First-principles data

Crystal; Method; Remark; Log10 of an upper bound on the rate constant in s⁻¹ (300 °C, in 100 Pa of N2)
the gas-phase reaction CHCF → CCF + H; a collision-limit estimate on CCSD(T)//PBE0-D3(BJ) with Lindemann falloff; "not checked against measurements; a large T1 diagnostic; the program warned about an electronic state"; -36.8